When an O atom (bonded to 3 In and 1 Zn; 2.77 Å from the defect) at interstitial H (charge -1; as H on metal; nearest metals In at 1.8 Å, In at 2.0 Å, In at 2.9 Å, In at 2.9 Å and In at 3.0 Å) in amorphous indium-zinc oxide (1:1 In:Zn) is calculated with LAK on r2SCAN geometries (remark: such values missed their lab check; a learned potential made the glass; usually not the lowest form at this charge; the sign means little, as η is near 1), the ¹⁷O quadrupolar coupling constant C_Q is 2.82 MHz. When the gas-phase dissociative electron attachment e⁻ + InHMeCl → InHMe⁻ + Cl is calculated with PBE0-D3(BJ)//ωB97X-D3(BJ) (remark: not checked against measurements), the thermochemical reaction threshold ΔE(0 K) is 3.02 eV. We ran r2SCAN+rVV10 on w-Al0.75Sc0.25N with 6.25% Si and 2.08% compensating vacancies on the cation sublattice ((0001) film, +1% epitaxial strain, one Al32Sc12Si3N48 SQS supercell) and found that its volume per cation site is 22.52 Å³, its c/a ratio is 1.523, its average internal parameter u is 0.3972 and its mean in-plane stress (tensile positive) is 3.4 GPa. We ran DFT (r2SCAN) on SiGe:Al (F-43m, [Al] = 1.5×10²¹ cm⁻³, 6.25% of the Si sublattice) (periodically doped ordered alloy, neutral impurities, r2SCAN cell parameters from before doping, excluding SOC) (remark: not checked against measurements) and found that its band velocity at E_F normalised to the undoped value after correction for band folding by the dopant array is 0.98, its fraction of spectral weight remaining in the unfolded band at the Fermi surface (FS) is 83 %, its aluminum admixture in the band at the Fermi energy is 4.5 % and its replaced-atom character of the undoped band at the Fermi surface is 2.5 %. We ran HSE06-D3(BJ)//r2SCAN+rVV10 on the reaction [C4H10O3Si]H* + Hf(NMe2)4 → [C4H10O3Si]Hf(NMe2)3* + HNMe2 (Hf(NMe2)4 = tetrakis(dimethylamido)hafnium) at a full inhibitor layer of butyltrihydroxysilane (bound by Si(nBu)(OH)3 + NH2* → SiC4H11O3* + NH3; 3.4 per nm²) on a-Si3N4 slab terminated by NH2 (4.3 nm⁻²) and NH (4.3 nm⁻²) (1.16 nm² of surface per supercell) (remark: not checked against measurements; its edge-sharing tetrahedra may be unusually reactive; one patch of a glass that a learned potential made; the slab has a lower form) and found that its apparent barrier (transition state vs. separated reactants) is -0.07 eV, its activation barrier relative to the adsorbed state is 0.71 eV, its energy of the adsorbed products relative to the separated reactants is -1.02 eV and its energy of the separated products relative to the separated reactants is -0.95 eV. We ran rev-vdW-DF2//r2SCAN+rVV10 on the removal of one surface atom as Cu(g) on F/Cu(111) with 27.3 F atoms nm⁻² adsorbed on the originally clean surface (periodic surface cell, 0.66 nm² in area) (remark: not checked against measurements; a rebuilt layer, which a real surface needn't reach; an upper bound; its electronic state is in doubt) and found that its energy required for removal at the least strongly held site found, any ligands being taken from the surface is 4.04 eV. When Co/Si-terminated CoSi(100) with one Si atom in the outermost plane replaced by O (O moves off-site on relaxation) is calculated with BEEF-vdW on rescaled rev-vdW-DF2 geometries (remark: the same calculation in rev-vdW-DF2 missed its lab check on pure metals), the E_segr from a like site at 4.4 Å depth to this site (negative if exothermic) is -1.98 eV. We ran ωB97M-V/C-PCM//B3LYP-D4 on the aqueous cleavage of the Si-Sn bond of Si(OH)3-SnH3 (a cluster model of SiGeSn) by F⁻ (3 further explicit waters, etchant at 1 mol/L, associative path) (remark: this method missed its lab check; the change with temperature is unreliable) and found that its log₁₀(k_TST/s⁻¹) per bond (80 °C, [etchant] = 1 M) is 6.7. We ran LAK on r2SCAN geometries on an O atom (bonded to 4 In at 2.09 to 2.20 Å) in a-InGaZnO4 (no defects, quench #2) (remark: such values missed their lab check; a learned potential made the glass) and found that its ¹⁷O quadrupolar coupling constant C_Q is -1.61 MHz. When N on O's site in amorphous In-Ga-Zn oxide (In:Ga:Zn = 2:1:2) (at an O site originally bonded to Zn at 1.98 Å, In at 2.08 Å, In at 2.09 Å) is calculated with HISS (remark: a learned potential made the glass; not checked against measurements, and a related check on crystals missed; one site in one model), the charge-state transition level (+1/-1) under the CBM is 1.14 eV and the charge-state transition level (+1/-1) referenced to the VBM is 2.00 eV. When a Si dangling bond (backed by three N) near the interface of SiO2 on Si3N4 (2.0 Å from interface 1 on the amorphous Si3N4 side) is calculated with HISS (remark: one site in one model; shallow levels aren't counted), the stable charge state at the a-Si3N4 VBM is 1 e and the most stable charge state when E_F lies at the CBM of a-Si3N4 is -1 e. When a single In impurity atom in low-density glassy SiO2 (charge q = +2, E_F − E_VBM = E_g/2, mean of the per-cell minimum-energy sites) is calculated with PBEsol on r2SCAN geometries (remark: not checked against measurements; the glass is a bond-switching model), the dissolution energy relative to bulk In is 4.18 eV and the solution energy relative to a free In atom is 1.45 eV. We ran RPBE//r2SCAN+rVV10 on the etch step Br2(g) → Br and Br, at the surface (Br2 breaking its Br-Br bond) on clean anatase TiO2(001) (periodic surface cell, 1.28 nm² in area) (remark: not checked against measurements) and found that its energy of adsorption before the reaction step (negative if bound) is -0.48 eV. We ran ωB97M-V/SMD//B3LYP-D4 on SiH2(SiH3)-Br + H2O (aqueous Si-Br cleavage assisted by HF, cluster model of halogen-etched Si) (extra explicit waters: 3, etchant: 1 M, mechanism: associative) (remark: this method missed its lab check; rough, as its top isn't a saddle) and found that its gas-phase electronic energy term in the Gibbs free energy barrier ΔG‡ at 25 °C is -10.3 kJ/mol, its continuum solvation correction ΔΔG_solv to the free-energy barrier at 25 °C is 63.8 kJ/mol, its ΔZPVE term in ΔG‡ (25 °C) is -7.1 kJ/mol, its thermal enthalpy term ΔH‡_therm of the Gibbs energy of activation at 25 °C is -0.3 kJ/mol and its entropy term (-TΔS) of the free energy barrier at 25 °C is -0.4 kJ/mol. When the reaction Si-H* + SiMe3(NMe2) → Si-NMe2* + SiHMe3 (SiMe3(NMe2) = (dimethylamino)trimethylsilane) on dimerized Si(100)-(2×1) slab bearing one NH2 per dimer along one side of the row and one H per dimer along the other (10 Pa gas pressure, 1.18 nm² cell) is calculated with transition-state theory on ωB97M-V//r2SCAN+rVV10 (remark: r2SCAN+rVV10 missed its lab check on sticking probabilities; a higher saddle may lie on the way; an unconfirmed saddle; from a constrained structure, not a true saddle; with estimated vibrations), the log10(net TOF / s⁻¹) at 150 °C, without competing reactions is -15.2, the log10(net TOF / s⁻¹) at 250 °C, without competing reactions is -13.0, the log10(net TOF / s⁻¹) at 350 °C, without competing reactions is -11.5 and the log10(net TOF / s⁻¹) at 450 °C, without competing reactions is -10.4. We ran optB88-vdW//r2SCAN+rVV10 on the reaction Hf(NEtMe)4 → C12H31HfN4* + H* (by C-H scission, with further changes of bonds; Hf(NEtMe)4 = tetrakis(ethylmethylamido)hafnium) on bare TiSi2(001) in the C54 phase (1.57 nm² of surface per supercell) (remark: r2SCAN+rVV10 missed its lab check on barriers; other bonds change too; the slab has a lower form) and found that its apparent barrier (transition state vs. separated reactants) is -2.00 eV. When the NiAl(110) surface carrying 26.0 adsorbed fluorine atoms per nm², with no adsorbates beforehand (periodic surface cell, 0.92 nm² in area) is calculated with r2SCAN+rVV10 (remark: a rebuilt layer, which a real surface needn't reach), the mean net atomic charge (Bader) before modification, surface Al that gains 2 added F neighbors is 1.51 e, the mean atoms-in-molecules (AIM) Bader charge after the modification for surface Al having 2 added F in its coordination shell is 2.06 e, the average initial length of the Al–Ni back bonds left unbroken by the modification, for surface Al atoms that bond to 2 added F is 2.517 Å and the average length of the unbroken Al–Ni back bonds after surface modification, for surface Al atoms with 2 added F attached is 2.533 Å. We ran r2SCAN+rVV10 on an N atom (bonded to 2 H and N, and to Ru of the surface) of intact adsorbed N2H4 on Ru(0001) slab with an ordered (2×2) overlayer of O adatoms in threefold hcp positions (¼ monolayer) (adsorbed at a surface density of 0.99 × 10¹⁴ per cm²) and found that its interatomic distance between bonded N and H atoms is 1.02 Å, its r(N-N) is 1.45 Å, its N–Ru(surf) bond length is 2.18 Å and its height relative to the topmost heavy atom of the surface before adsorption is 1.0 Å. We ran HSE06-D3(BJ)//r2SCAN+rVV10 on (cyclopentadienyl)tris(dimethylamido)hafnium adsorbed on a full inhibitor layer of 1,3-dimethylimidazol-2-ylidene (bound by IMe + H* → C5H9N2*; 0.8 per nm²) on amorphous HfO2 surface with an OH density of 6.7 nm⁻² (1.19 nm² of surface per supercell) (remark: not checked against measurements; it binds more strongly between the inhibitors; one patch of a glass that a learned potential made) and found that its molecular E_ads, negative for exothermic adsorption is -1.40 eV. When a Zn atom (bonded to 4 O; 3.83 Å from the defect) at an O vacancy (charge +2; the missing O was bonded to 4 Zn; nearest metals Zn at 1.9 Å, Zn at 2.0 Å, Zn at 2.1 Å, Zn at 2.5 Å and Zn at 2.9 Å) in amorphous indium-zinc oxide (1:5 In:Zn) is calculated with DFT (r2SCAN) (remark: not checked against measurements; a learned potential made the glass; without the cell's charged background, about 0.2 eV higher per unit of positive charge; with the core hole its sign may differ), the initial-state ΔBE(Zn 1s) vs. the Zn mean in the defect-free film is -0.22 eV and the Zn 1s binding energy shift without final-state effects, relative to the same atom in the absence of the defect is 0.08 eV. When H at an interstitial site in amorphous Ga-Zn oxide (Ga:Zn = 1:2 at. ratio) is calculated with HSE06 (relaxed in HSE06) (remark: a learned potential made the glass; probably too shallow; leaves out levels buried in the valence band), the site-to-site spread (SD) of the occupied H Kohn-Sham eigenvalue, charge state -1 is 0.24 eV. When interstitial H in amorphous In-Ga-Zn-O with an In:Ga:Zn atomic ratio of 2:2:1 is calculated with DFT (r2SCAN) (remark: a learned potential made the glass; the activation energy is too high, to judge by measurements), the standard deviation over samples of the long-range migration barrier from the deepest site, charge +1 is 0.05 eV. When an In atom (neighbours O at 2.06, 2.15, 2.18, 2.20 and 2.28 Å; nearest metal In at 3.32 Å; 4.73 Å from the defect) at an O vacancy (charge +1; the missing O was bonded to 2 In and 2 Zn; nearest metals Zn at 1.8 Å, Zn at 1.9 Å, In at 2.0 Å, In at 2.4 Å and Ga at 3.7 Å) in In-Ga-Zn oxide (amorphous, 2:1:1 metal atomic ratio) is calculated with DFT (r2SCAN) (remark: not checked against measurements; a learned potential made the glass; it may ionize in a larger cell; this method's Ga and In couplings were 30 to 70% too small in two measured radicals; the isotropic part lacks core polarization; this form is never the stable one in HSE06), the isotropic hyperfine constant A_iso of ¹¹⁵In is 191 MHz, the ¹¹⁵In A-tensor principal value (smallest by absolute value) is 189 MHz, the principal ¹¹⁵In hyperfine coupling constant of intermediate magnitude is 189 MHz and the largest-magnitude principal value of the ¹¹⁵In hyperfine tensor is 195 MHz. We ran ωB97M-V//ωB97X-D3(BJ) on the gas-phase dissociative ionization e⁻ + SbH2(SMe) → SbH(SMe) + H⁺ + 2 e⁻ (remark: not checked against measurements) and found that its thermochemical reaction threshold ΔE(0 K) is 16.10 eV.